Computed values

Crystal & Space group & Case & Theory & Remark & Result \\
\hline
(0001) surface of β-Si$_3$N$_4$ bearing 6.0 NH$_2$ and 6.0 NH per square nanometer & - & band of the rock of NH2 bonded to Si (mixed with the twist of NH2 bonded to Hf and Si; the higher in wavenumber of 2 such; one mode per cell) at the reacting site after the step N-H* + N-Hf(NH2)3* → (N)2Hf(NH2)2* + NH3 (earlier: HfCl4 binds at N-H and loses Cl as HCl, then NH3 replaces the grafted group's Cl with NH2, releasing HCl (three times)), computational cell 1.5 nm² in area & GGA-PBEsol & not checked against measurements; the product may have lower forms; rough, from few k-points & total in-plane IR intensity per cell (both components added) 110 km/mol \\
amorphous multicomponent oxide with In, Ga and Zn cations in a mole ratio of 1:4:1 & - & O atom (bonded to 1 In and 2 Ga; 2.67 Å from the defect) at an O vacancy holding one H (charge +1; as H on metal; the missing O was bonded to 1 In and 2 Ga; nearest metals Ga at 2.0 Å, In at 2.1 Å, Ga at 2.2 Å, Ga at 3.1 Å and In at 3.6 Å) & r2SCAN meta-GGA & such values missed their lab check; a learned potential made the glass & ¹⁷O NMR quadrupolar coupling parameter C_Q 4.90 MHz; electric field gradient asymmetry parameter 0.53 \\
bare Ge(100), with buckled dimers (p(2×2)) & - & Zr atom (bonded to 3 N and 5 C) of intact adsorbed ZrCp(NMe2)3, coverage 0.78 per nm² & HSE06 ΔSCF on r²SCAN+rVV10 geometries & not checked against measurements; less sure, as electrons probably drifted into a level that the hole pulls down; less sure for a transition metal in a compound & Zr 3d5/2 core-level binding-energy shift relative to Zr bonded to 3 N and 5 C in gaseous ZrCp(NMe2)3 1.28 eV \\
AlN(10-10) terminated by one F per surface Al atom and one H per surface N atom & - & recoil ejection of H from the surface, outward normal impulse on the hydrogen atom, bound to 1 surface nitrogen atom and recessed 0.64 Å from the highest atom, 0.93 nm² simulation cell at 0 K & r²SCAN molecular dynamics & not checked against measurements & threshold recoil energy E$_{th}$ 5.36 eV; threshold recoil energy normalized to the frozen-atom removal energy 1.04 \\
amorphous HfO$_2$ bearing 6.7 OH groups per square nanometer & - & surface O atom (bonded to H and Hf, and to Al of the adsorbate; donating an H bond to O; 0.2 Å below the adsorbate-free surface's top heavy atom) beside the adsorbed product of the step O-AlMe2* + H2O → O-AlMe(OH)* + CH4 (earlier: AlMe3 monomer binds at O-H and loses Me as CH4), adsorbed at a surface density of 0.84 × 10¹⁴ per cm² & r²SCAN+rVV10 & one small patch, and a learned potential made the glass; the product may have lower forms & O–H bond length 0.99 angstrom; O–Hf bond length 2.16 angstrom; O(surface)-Al(adsorbate) bond distance 1.82 angstrom; r(H···O) as hydrogen-bond donor 1.70 angstrom \\
HCl-modified α-quartz SiO$_2$(0001) (initially bare, siloxane-bridged, 3.5 HCl/nm²) & - & recoil ejection of H from the surface, one trajectory with 5.906 eV imparted along the outward normal to the topmost atom, H, held to the surface by 1 H-O bond, 1.44 nm² surface cell at 0 K & r²SCAN molecular dynamics & - & local moment μ_H (within atomic spheres, t = 1.73 fs) 0.00 Bohr magnetons; local moment μ_H (within atomic spheres, t = 4.29 fs) 0.24 Bohr magnetons; local moment μ_H (within atomic spheres, t = 9.49 fs) 0.35 Bohr magnetons; local moment μ_H (within atomic spheres, t = 16.7 fs) 0.38 Bohr magnetons; local moment μ_H (within atomic spheres, t = 23.25 fs) 0.38 Bohr magnetons \\
GaSb (F-43m) at a substitutional Bi doping level of 5.5×10²⁰ cm⁻³ (Sb-site dopant fraction x = 3.12%) & - & periodic doping, neutral charge state, lattice vectors held at pristine r2SCAN+rVV10 values, SOC off & r2SCAN meta-GGA & not checked against measurements & host-core-aligned shift of the valence band maximum (VBM) with doping 0.018 eV; unfolded weight at the valence band edge E$_v$ 100 %; Bi-projected weight of the valence-band edge 2.5 %; CBM shift upon doping, with host-core alignment -0.026 eV; spectral weight retained by the conduction band edge 100 %; Bi share of the CB edge 2.2 % \\
Si3N4 on the polar faces of GaN & - & N atom (bonded to 4 Ga at 1.87 to 2.02 Å; 3.2 Å from the defect's centre; 5.9 Å into the GaN from the interface at the N face (000-1) of GaN) at an N vacancy (charge +3; 6.0 Å into the GaN from the interface at the N face (000-1) of GaN) in a stack & HSE06 hybrid DFT & one small model of the interface & ground-state IAO charge of N -0.84 e \\
clean Ni(111) & - & ordered monolayer of the carboxylic acid C11H5F17O2 (R-COOH → RCOO* + ½ H2, R = 1H,1H,2H,2H-perfluorodecyl) & optB88-vdW on rev-vdW-DF2 geometries & this kind of calculation missed its lab check & optimal packing density among 2.4, 2.75 and 3.21 (lowest energy per molecule) 3.21 molecules/nm² \\
dissociation of adsorbed SiH$_2$Cl$_2$ into adsorbed SiHCl$_2$ and H on the Br-covered, Si-terminated Mo$_3$Si(110) surface (7.4 Br nm⁻²) & - & slab area 1.35 × 10⁻¹⁴ cm² per cell & harmonic transition-state theory on RPBE//rev-vdW-DF2 & the saddle has no imaginary mode on a rigid slab; the layer rearranges into a higher form than its reference, and a lower one may exist & log10 of the reactive sticking coefficient at 300 °C, neglecting site blocking by the layer -25.3 \\
amorphous indium-zinc oxide (5:1 In:Zn) & - & O atom (bonded to 3 In; 3.46 Å from the defect) at an O vacancy holding one H (charge -1; as H on metal; the missing O was bonded to 3 In; nearest metals In at 1.7 Å, In at 1.9 Å, In at 2.3 Å, Zn at 3.0 Å and In at 3.8 Å) & r2SCAN meta-GGA & not checked against measurements; a learned potential made the glass; it may ionize in a larger cell; metals trap two of the electrons, and in HSE06 such forms are almost never as stable as charge +1; without the cell's charged background, about 0.2 eV higher per unit of positive charge; with the core hole its sign may differ & initial-state O 1s core-level binding energy shift relative to the O average in the defect-free film -0.21 eV; O 1s binding energy shift without final-state effects, relative to the same atom in the absence of the defect -0.03 eV \\
Al & Fm-3m & pair of substitutional titanium (replacing aluminum) and interstitial hydrogen atoms, 108-site supercell, pair separation 1.79 Å, 4 common host neighbors, H coordinated by 5 Al & RPBE on rescaled r²SCAN geometries & not checked against measurements & binding energy (positive for attraction) 0.290 eV \\
the reactant complex of the gas-phase ligand exchange ScBr3 + SiH2Cl2 → ScHBr2 + SiHBrCl2 & - & singlet & ωB97M-V//ωB97X-D3(BJ) & not checked against measurements & enthalpy change from the free reactants at 298 K -67.8 kJ mol⁻¹ \\
rutile TiO$_2$ & - & Ni substitutional on Ti (NiTi), charge -2, spin 1, about D2h symmetry, nucleus: O with 2 Ti at 1.87 Å and 1 Ni at 2.04 Å, 2.04 Å from the atom with the most spin, mean of 2 alike & PBEsol on HSE06 geometries & - & a$_{iso}$(¹⁷O) -23.3 MHz; anisotropic part b of the ¹⁷O hyperfine interaction (A∥ = a$_{iso}$ + 2b) -3.19 MHz; ¹⁷O nuclear quadrupole coupling e²Qq/h -2.46 MHz; atomic spin population (Voronoi partitioning) 0.039 electrons \\
HfAl$_2$O$_5$ glass & - & reaction Hf-O + NH3 → Hf-NH2 + H-O of one molecule with one Hf-O bond, at one 2 Å bond picked as typical, with the attacked Hf bonded to 7 O, and the leaving O to 1 Al and 2 Hf at angles of 103° and 121° to the bond, before the molecule comes & r²SCAN+rVV10 & a learned potential made the glass & q$_{Bader}$(attacked Hf) 2.61 e; Bader effective charge of the departing O atom -1.42 e \\
Ru & P6$_3$/mmc & ordered alloy formed by replacing 1 out of every 16 Ru atoms with Pt, cell formula Ru$_{15}$Pt, SG P-6m2, charge 0, tensile axis [0001], other σ$_{ij}$ = 0 & RPBE & - & Cauchy stress at 11.1% tensile strain 34.4 GPa; Cauchy stress at 12.5% tensile strain 34.0 GPa; Cauchy stress at 15% tensile strain 33.6 GPa; Cauchy stress at 17.5% tensile strain 32.5 GPa \\